Ru4Au5 (No. 139) was studied in DFT (PBEsol), where its calculated Eg equals 0.00 eV.
Within PET-OMat-S (machine-learned potential), Pt7Ni5 (Pmm2) (-1% biaxial strain in the (010) plane) is found to have an atomic volume of 13.7 A^3/atom.